First-principles data

Within r2SCAN+U, rhombohedral RhCrF6 (R-3) is found to have a formation energy of -2.4 eV per atom.
Within HSE06, trigonal LiVS2 (lithium vanadium disulfide) (P31m) is found to have a theoretical least direct gap of 1.29 eV.
rhombohedral In3O2 (R-3m) (spin-orbit: if heavy) was studied in isotropic Eliashberg theory in r2SCAN, where its superconducting temperature by isotropic Eliashberg theory equals 1.5 K.
Within r²SCAN, TaCuSi (Pnma) is found to have a net magnetic moment of 0.0 μB per atom.